crystal  space group  case  method  remark  result
AgMo3  P4/mmm  -  DFT-PBEsol  -  resistivity times mean free path, ρλ (along c) 14.94 10⁻¹⁶ Ω m²; Poisson's ratio (Hill average) 0.348; longitudinal speed of sound in a polycrystal 5.364 km/s; transverse speed of sound in a polycrystal 2.587 km/s; elastic Debye temperature 345.4 K
CaCuS2  P4/mmm  -  DFT-PBE  doubtful  resistivity times mean free path, ρλ (along c) 406.1 10⁻¹⁶ Ω m²
LuNi2Si2  I4/mmm  -  DFT-PBEsol  -  resistivity times mean free path, ρλ (along c) 7.072 10⁻¹⁶ Ω m²
BaGa2B2  I4/mmm  -  DFT-PBE  -  resistivity times mean free path, ρλ (along c) 24.63 10⁻¹⁶ Ω m²
TaMo2  I4/mmm  on the lattice of WMo2  DFT-PBE  -  resistivity times mean free path, ρλ (along c) 9.397 10⁻¹⁶ Ω m²
L10 NiCu  -  -  LDA (VWN)  -  resistivity times mean free path, ρλ (along c) 8.781 10⁻¹⁶ Ω m²
NbZrN2  P-6m2  -  DFT-PBEsol  -  resistivity times mean free path, ρλ (along c) 8.097 10⁻¹⁶ Ω m²
1T-nickel ditelluride  -  -  rev-vdW-DF2  doubtful  resistivity times mean free path, ρλ (along c) 12.47 10⁻¹⁶ Ω m²
Ru3Ir  P-6m2  -  DFT-PBEsol  doubtful  resistivity times mean free path, ρλ (along c) 5.724 10⁻¹⁶ Ω m²
Ni3AuInBi  P3m1  -  DFT-PBEsol  -  resistivity times mean free path, ρλ (along c) 21.33 10⁻¹⁶ Ω m²
NaGa4  I4/mmm  -  DFT-PBE  -  resistivity times mean free path, ρλ (along c) 46.68 10⁻¹⁶ Ω m²
beryllium  P63/mmc  at 16 GPa  DFT (LDA)  -  resistivity times mean free path, ρλ (along c) 24.45 10⁻¹⁶ Ω m²
GaBi  P4/nmm  -  DFT-PBEsol  -  resistivity times mean free path, ρλ (along c) 30.70 10⁻¹⁶ Ω m²
Zr2HfC3  P-3m1  on the lattice of Zr2TiC3  DFT-PBE  -  resistivity times mean free path, ρλ (along c) 28.59 10⁻¹⁶ Ω m²
YPd2Si2  I4/mmm  -  DFT-PBEsol  -  resistivity times mean free path, ρλ (along c) 7.476 10⁻¹⁶ Ω m²
RuIr  P-6m2  on the lattice of LiIr  DFT-PBEsol  -  resistivity times mean free path, ρλ (along c) 3.723 10⁻¹⁶ Ω m²